rhombohedral Ti7Sn4 [R-3m, No. 166] | DFT-HSE06 (remark: doubtful: it includes the strain energy of another functional's geometry) | enthalpy of formation: -0.3 eV per atom
tetragonal ZrNiGe2 [P4/nmm, No. 129] | DFT-PBEsol | enthalpy of formation: -0.7 eV per atom
hexagonal HfPdNiAl [P-6m2, No. 187] | PET-OMat-S (machine-learned potential) | enthalpy of formation: -0.7 eV per atom
orthorhombic Rb3AgNa2Li2Te4 [Fmm2, No. 42] | PBEsol+D3(BJ) (remark: doubtful: it includes the strain energy of another functional's geometry) | enthalpy of formation: -0.8 eV per atom